With B3LYP-D4/C-PCM, we obtain for the first transition state in the aqueous cleavage of the Sn-O bond of Sn(CH3)(OH)2-OSn(OH)2CH3 (a cluster model of a tin-oxo resist) by HO2⁻ (keeping its O-O bond) (3 further explicit waters, etchant at 1 mol/L, a path on which the metal first binds the new group; at this point: Sn-O forms) a Sn(central)–O(leaving) bond length of 1.987 angstrom, an absolute value of the imaginary frequency of 61 cm-1, an internuclear distance of the nascent Sn–O bond of 3.474 angstrom and an entering group–reaction centre–leaving group angle of 87 °.
With ωB97X-D3(BJ), we obtain for gaseous SnOBr⁻ (singlet, anion of: bromooxotin) a d(Sn–O) of 1.849 angstrom, a d(Sn–Br) of 2.712 angstrom and a Br–Sn–O valence angle of 105 °.
Calculations on the third transition state in the aqueous cleavage of the Sn-O bond of Sn(OH)3-OGa(OH)2(H2O) (a cluster model of an oxide of In, Ga, Zn or Sn, such as IGZO or ITO) by H2O2 (keeping its O-O bond) (3 further explicit waters, etchant at 1 mol/L, a path on which the metal first binds the new group; at this point: 2 H transfers) with B3LYP-D4/C-PCM yield a Sn(central)–O(leaving) bond length of 2.420 angstrom and an absolute value of the imaginary frequency of 655 cm-1.
With B3LYP-D4/C-PCM, we obtain for TS2 (Sn(OH)3-OSn(OH)3 + HF, Sn–O cleavage, SnO2 cluster model, aq.) (1 further explicit water, etchant at 1 mol/L, a path on which the metal first binds the new group; at this point: Sn-O breaks) a Sn(central)–O(leaving) bond length of 3.298 angstrom and an absolute value of the imaginary frequency of 62 cm-1.
With B3LYP-D4/C-PCM, we obtain for the first transition state in the aqueous cleavage of the Sn-O bond of Sn(CH3)(OH)2-OSn(OH)2CH3 (a cluster model of a tin-oxo resist) by HF (3 further explicit waters, etchant at 1 mol/L, a path on which the metal first binds the new group; at this point: Sn-F forms) a Sn(central)–O(leaving) bond length of 1.996 angstrom, an absolute value of the imaginary frequency of 61 cm-1, an internuclear distance of the nascent Sn–F bond of 3.130 angstrom and an entering group–reaction centre–leaving group angle of 78 °.
Calculations on the third intermediate in the aqueous cleavage of the Sn-O bond of Sn(CH3)(OH)2-OSn(OH)2CH3 (a cluster model of a tin-oxo resist) by two HF (3 further explicit waters, etchant at 1 mol/L, its parts already together, a path on which the metal first binds the new group; at this point: with the bond whole and a new group other than water on the metal) with B3LYP-D4/C-PCM yield a Sn(central)–O(leaving) bond length of 1.990 angstrom.
Calculations on gaseous SnOBr2⁻ (doublet, anion of: dibromooxotin) with ωB97X-D3(BJ) yield a d(Sn–O) of 1.887 angstrom, a tin–bromine distance (centre to ligand) of 2.591 angstrom, a Br-Sn-Br bond angle of 98 ° and a Br–Sn–O valence angle of 111 °.
With B3LYP-D4/C-PCM, we obtain for the second intermediate in the aqueous cleavage of the Sn-O bond of Sn(OH)3-OSi(OH)3 (a cluster model of a silicate of Sn) by HF with H3O⁺ (3 further explicit waters, etchant at 1 mol/L, its parts already together, a path on which the metal first binds the new group; at this point: with the bond whole and a new group other than water on the metal) a Sn(central)–O(leaving) bond length of 2.206 angstrom, a d(Sn–F) of the new bond of 1.992 angstrom and an angle between the newly bound group and the leaving group at the reaction center of 178 °.
Calculations on the second transition state in the aqueous cleavage of the Sn-O bond of Sn(OH)3-OZn(OH)(H2O)2 (a cluster model of an oxide of In, Ga, Zn or Sn, such as IGZO or ITO) by HCl (3 further explicit waters, etchant at 1 mol/L, its parts already together, a path on which the metal first binds the new group; at this point: Sn-O breaks) with B3LYP-D4/C-PCM yield a Sn(central)–O(leaving) bond length of 3.028 angstrom and an absolute value of the imaginary frequency of 122 cm-1.
Calculations on the intermediate in the aqueous cleavage of the Sn-O bond of Sn(OH)2F-OSn(OH)3 (a cluster model of SnO2) by HF (3 further explicit waters, etchant at 1 mol/L, a path on which the metal first binds the new group; at this point: with the bond whole and a new group other than water on the metal) with B3LYP-D4/C-PCM yield a Sn(central)–O(leaving) bond length of 2.085 angstrom.
With B3LYP-D4/C-PCM, we obtain for the second transition state in the aqueous cleavage of the Sn-O bond of Sn(OH)3-OIn(OH)2(H2O) (a cluster model of an oxide of In, Ga, Zn or Sn, such as IGZO or ITO) by F⁻ (3 further explicit waters, etchant at 1 mol/L, a path on which the metal first binds the new group; at this point: Sn-O breaks) a Sn(central)–O(leaving) bond length of 3.085 angstrom and an absolute value of the imaginary frequency of 89 cm-1.
With B3LYP-D4/C-PCM, we obtain for the transition state in the aqueous cleavage of the Sn-O bond of Sn(OH)3-OGa(OH)2(H2O) (a cluster model of an oxide of In, Ga, Zn or Sn, such as IGZO or ITO) by water (3 further explicit waters, in pure water, hydrolysis; at this point: Sn-O breaks) a Sn(central)–O(leaving) bond length of 3.054 angstrom and an absolute value of the imaginary frequency of 96 cm-1.
With B3LYP-D4/C-PCM, we obtain for the third transition state in the aqueous cleavage of the Sn-O bond of Sn(OH)3-OSn(OH)2CH3 (a cluster model of a tin-oxo resist) by HF with H3O⁺ (3 further explicit waters, etchant at 1 mol/L, its parts already together, a path on which the metal first binds the new group; at this point: Sn-O breaks) a Sn(central)–O(leaving) bond length of 3.167 angstrom and an absolute value of the imaginary frequency of 101 cm-1.
With B3LYP-D4/C-PCM, we obtain for the transition state in the aqueous cleavage of the Sn-O bond of Sn(OH)3-OSn(OH)3 (a cluster model of SnO2) by OH⁻ (3 further explicit waters, etchant at 1 mol/L, hydrolysis; at this point: Sn-O breaks) a Sn(central)–O(leaving) bond length of 3.057 angstrom and an absolute value of the imaginary frequency of 83 cm-1.
With B3LYP-D4/C-PCM, we obtain for the first transition state in the aqueous cleavage of the Sn-O bond of Sn(OH)3-OSn(OH)2CH3 (a cluster model of a tin-oxo resist) by HF2⁻ (3 further explicit waters, etchant at 1 mol/L, a path on which the metal first binds the new group; at this point: Sn-F forms and H transfer) a Sn(central)–O(leaving) bond length of 2.223 angstrom, an absolute value of the imaginary frequency of 94 cm-1, an internuclear distance of the nascent Sn–F bond of 3.051 angstrom and an entering group–reaction centre–leaving group angle of 82 °.
With B3LYP-D4/C-PCM, we obtain for the intermediate species in Sn–O bond rupture via HBr attack on Sn(OH)3-OSn(OH)3 (a molecular model of SnO2) in aqueous medium (3 further explicit waters, etchant at 1 mol/L, its parts already together, a path on which the metal first binds the new group; at this point: with the bond whole and a new group other than water on the metal) a Sn(central)–O(leaving) bond length of 2.125 angstrom, a d(Sn–Br) of the new bond of 2.599 angstrom and an angle between the newly bound group and the leaving group at the reaction center of 90 °.
With B3LYP-D4/C-PCM, we obtain for the intermediate in the aqueous cleavage of the Sn-O bond of Sn(CH3)(OH)2-OSn(OH)2CH3 (a cluster model of a tin-oxo resist) by acetic acid (3 further explicit waters, etchant at 1 mol/L, a path on which the metal first binds the new group; at this point: with the bond whole and a new group other than water on the metal) a Sn(central)–O(leaving) bond length of 2.232 angstrom.
With B3LYP-D4/C-PCM, we obtain for the second intermediate in the aqueous cleavage of the Sn-O bond of Sn(OH)3-OZn(OH)(H2O)2 (a cluster model of an oxide of In, Ga, Zn or Sn, such as IGZO or ITO) by H3PO4 (3 further explicit waters, etchant at 1 mol/L, a path on which the metal first binds the new group; at this point: with the bond whole and a new group other than water on the metal) a Sn(central)–O(leaving) bond length of 2.375 angstrom.
Calculations on gaseous Sn(OH)(Me-amd)⁺ (doublet, cation of: (N,N'-dimethylacetamidinato)(hydroxo)tin) with ωB97X-D3(BJ) yield a d(Sn–O) of 1.968 angstrom, a tin–nitrogen distance (centre to ligand) of 2.355 angstrom, a N-Sn-N bond angle of 55 ° and a N–Sn–O valence angle of 83 °.
Calculations on the second transition state in the aqueous cleavage of the Sn-O bond of Sn(OH)3-OGa(OH)2(H2O) (a cluster model of an oxide of In, Ga, Zn or Sn, such as IGZO or ITO) by HF2⁻ (3 further explicit waters, etchant at 1 mol/L, a path on which the metal first binds the new group; at this point: Sn-O breaks) with B3LYP-D4/C-PCM yield a Sn(central)–O(leaving) bond length of 3.071 angstrom and an absolute value of the imaginary frequency of 91 cm-1.
With B3LYP-D4/C-PCM, we obtain for the second intermediate in the aqueous cleavage of the Sn-O bond of Sn(OH)3-OSn(OH)3 (a cluster model of SnO2) by HF2⁻ with NH4⁺ (3 further explicit waters, etchant at 1 mol/L, its parts already together, a path on which the metal first binds the new group; at this point: with the bond whole and a new group other than water on the metal) a Sn(central)–O(leaving) bond length of 2.119 angstrom.
With B3LYP-D4/C-PCM, we obtain for the first transition state in the aqueous cleavage of the Sn-O bond of Sn(OH)3-OSi(OH)3 (a cluster model of a silicate of Sn) by HF2⁻ (3 further explicit waters, etchant at 1 mol/L, a path on which the metal first binds the new group; at this point: Sn-F forms) a Sn(central)–O(leaving) bond length of 1.976 angstrom, an absolute value of the imaginary frequency of 76 cm-1, an internuclear distance of the nascent Sn–F bond of 2.982 angstrom and an entering group–reaction centre–leaving group angle of 77 °.
With B3LYP-D4/C-PCM, we obtain for the first transition state in the aqueous cleavage of the Sn-O bond of Sn(CH3)(OH)2-OSn(OH)2CH3 (a cluster model of a tin-oxo resist) by Cl⁻ (3 further explicit waters, etchant at 1 mol/L, a path on which the metal first binds the new group; at this point: Sn-Cl forms) a Sn(central)–O(leaving) bond length of 2.329 angstrom, an absolute value of the imaginary frequency of 34 cm-1, an internuclear distance of the nascent Sn–Cl bond of 3.559 angstrom and an entering group–reaction centre–leaving group angle of 86 °.
Calculations on the first transition state in the aqueous cleavage of the Sn-O bond of Sn(OH)3-OSn(OH)3 (a cluster model of SnO2) by acetic acid (3 further explicit waters, etchant at 1 mol/L, a path on which the metal first binds the new group; at this point: Sn-O forms) with B3LYP-D4/C-PCM yield a Sn(central)–O(leaving) bond length of 2.141 angstrom, an absolute value of the imaginary frequency of 34 cm-1, an internuclear distance of the nascent Sn–O bond of 2.933 angstrom and an entering group–reaction centre–leaving group angle of 100 °.